At the r2SCAN+rVV10 level, C8H18Cd2Cl4N2O6 (P21/c) shows an electron mass (at 12° from c) of 0.71 m_e, an electron mass (at 12° from the normal to the bc plane) of 1.1 m_e and an electron mass (along b) of 2.5 m_e.
At the r2SCAN with spin–orbit coupling level, YNb3Fe8 (#156) shows an orbital moments (spins along c, Y) of -0.004 μB and an orbital moments (spins along a, Y) of -0.003 μB.
According to r²SCAN, MgInGaO4 (R3m) has a quadrupole coupling size (In) of 157 MHz, a highest NQR line (In) of 26.2 MHz, a field gradient Vzz (Ga) of -7.15 ×10²¹ V/m², a field gradient's asymmetry (Ga) of 0.00, a quadrupole coupling size (Ga) of 29.6 MHz and a highest NQR line (Ga) of 14.8 MHz.
At the r²SCAN level, LaHoPdSe3 (#11) shows a hole mass (along b) of 0.38 m_e, a hole mass (at 3° from a) of 1.1 m_e and a hole mass (at 3° from the normal to the ab plane) of 3.2 m_e.
At the r2SCAN+U level, Rb2CoAuO4 (Amm2) shows a nearest neighbours (Co–O) of 1.83 Å, a nearest neighbours (Au–O) of 2.00 Å and a nearest neighbours (Rb–O) of 2.78 Å.
At the r²SCAN level, HfNi4Cu (F-43m) shows a mean Bader basin volume (Hf) of 12.6 Å³, a mean Bader basin volume (Ni) of 12.0 Å³ and a mean Bader basin volume (Cu) of 12.8 Å³.
According to r²SCAN, CaNi4Ga4 (#137) has a formation energy of -0.38 eV per atom.
According to r²SCAN, WPt12Cu3 (P4/mmm) has a reflectance (450 nm) of 63 %, a reflectance (550 nm) of 66 %, a reflectance (633 nm) of 71 % and a reflectance (650 nm) of 72 %.
At the r2SCAN+rVV10 level, La2YScSe6 (#14) shows a mean Bader basin volume (La) of 22.1 Å³, a mean Bader basin volume (Y) of 14.7 Å³, a mean Bader basin volume (Sc) of 10.6 Å³ and a mean Bader basin volume (Se) of 33.2 Å³.
At the r²SCAN level, Cs2(AsF6)Cl (R-3m) shows a formation energy of -2.56 eV per atom.
According to r2SCAN+rVV10, C16H17NO2S (#2) has an electrons per atom (filled shells, N 2p) of 3.9, a band centre from the valence band top (filled shells, N 2p) of -4.57 eV, an electrons per atom (filled shells, S 3p) of 1.5 and a band centre from the valence band top (filled shells, S 3p) of -7.08 eV.
According to r2SCAN+rVV10, Ba2Ni2Zn (#166) has a log moment slope with log volume of -2.61 and a hydrostatic bulk modulus of 23.0 GPa.